DFT results

DFT-LDA gives the (11-20) surface of Sn2Si7C (R3m) (5.8 Å film) a density of states within about 0.2 eV of the Fermi level of 0.360 states/eV per atom.
DFT (PBEsol) gives the (1 1 0) surface of TaMo2 (P4/mmm) (6.7 Å film) a density of states within about 0.2 eV of the Fermi level of 1.159 states/eV per atom.
DFT (PBEsol) predicts that Na2LaYTe2S2 (P2/m) (remark: doubtful) has a hole mass (harmonic mean over directions) of 0.507 m_e.
r²SCAN+rVV10 gives Zn3Cd3SnGe5As12 (P1) (remark: doubtful: the gap is so narrow that the bands may be inverted) an electron effective mass of 0.02 m_e.
r2SCAN meta-GGA gives the (10-10) surface of C14 Laves phase LuRe2 (13.8 Å film) a mean distance to the nearest neighbour of 2.718 Å, a distance between the film's outermost nuclei of 12.40 Å and a shortest distance between two atoms of 2.494 Å.
HSE06 hybrid DFT gives the (0 1 0) surface of InSb2Se (P-1) (20.9 Å film) a calculated smallest direct gap of 1.243 eV.
HSE12s gives the (11-20) surface of V2CGe (R3m) (8.8 Å film) a density of states within about 0.2 eV of the Fermi level of 0.435 states/eV per atom.
HSE06 hybrid DFT predicts that Sr4Zn (I4/mmm) has a bulk modulus of 15 GPa.